Computed values

ordered In0.5Al1.5O3 (space group R-3), R3 configuration, 12% heteroatomic pairs by PBEsol → energy relative to the R3 order with 50% unlike pairs 2.851 meV/atom, hole mass (harmonic mean over directions) 1.809 m_e